Simulation summary

crystal, symmetry, case, lab value, theory, remark, work function φ [eV]
palladium nickel germanide (PdNiGe), "P4/nmm, no. 129", "(100) slab, film 7.2 angstroms in thickness", -, PBE, -, 4.43
Ti2CN, "P4/mmm, no. 123", "(110) slab, film 8.5 angstroms in thickness", -, PBEsol, -, 3.57
NiCu5, C2/m, "(010) surface, 3.6 Å film", -, PBEsol, -, 4.92
zirconium silicon sulfide, "P4/nmm, no. 129", "(100) slab, film 8.8 angstroms in thickness", -, PBEsol, -, 4.52
ZrSnS2Se2, P2/m, "sheet, 3 layers", -, PBE+D3(BJ), -, 6.08
manganese vanadium carbide (MnVC2), "P-6m2, no. 187", "(11-20) slab, film 5.4 angstroms in thickness", -, PBEsol, doubtful, 4.34
GeNiSi, F-43m, "(110) surface, 9.9 Å film", -, AM05, -, 4.59
Au-Cu-Sn compound AuCuSn8, "C222, no. 21", "(010) slab, film 18.3 angstroms in thickness", -, LDA, -, 4.27
HfNi, -, "(001) film, about 8 Å thick", -, optB88-vdW, -, 4.26
C40 chromium disilicide, -, "(0001) slab, film 6.4 angstroms in thickness", "CrSi2 (C40, P6222): work function 3.9 eV", PBEsol, doubtful, 4.41
lutetium barium copper oxide (LuBa2Cu3O6), "P4/mmm, no. 123", "(101) slab, film 3.6 angstroms in thickness", -, PBEsol, -, 3.99
platinum nickel germanide (PtNiGe2), "Pmc21, no. 26", "(010) slab, film 6.0 angstroms in thickness", -, PBEsol, -, 4.82
L12-ordered Fe3Pt, -, "(111) slab, film 4.2 angstroms in thickness", -, r2SCAN, -, 4.88
barium strontium silicide (Ba2SrSi6), "C2/m, no. 12", "(010) slab, film 8.0 angstroms in thickness", -, r²SCAN+D4+SOC, -, 3.28
vulcanite (cupric telluride), -, "2D form, 1L", -, r²SCAN+D4, -, 4.55
LaNiC2, -, "(010) film, about 9 Å thick (on the ordered crystal's own axes)", -, PBE, -, 3.37